Calculated properties

Within ωB97M-V//r2SCAN+rVV10, the reaction O-H* + Ni(EtCp)2 → O-Ni(EtCp)* + EtCpH (first ligand exchange) on α-cristobalite SiO2(101) surface with a single-silanol density of 4.9 nm⁻² (1.63 nm² cell) (remark: r2SCAN+rVV10 missed its lab check on barriers; a higher saddle may lie on the way) is found to have an activation barrier (from the adsorbed state) of 1.07 eV, a transition-state energy (relative to the separated reactants) of 0.21 eV, a reverse barrier (from the adsorbed products) of 0.72 eV and an overall barrier (largest rise from any state to a later one, desorption included) of 1.07 eV.